Calculated properties

With r²SCAN, we obtain for the (112) surface plane of CaPb3W4O16 in P-4, #81 a surface energy of 0.44 J/m².
Calculations on TaVO5 in P2_1/c, #14 with r2SCAN+U+rVV10 yield a density of 6.73 g/cm³.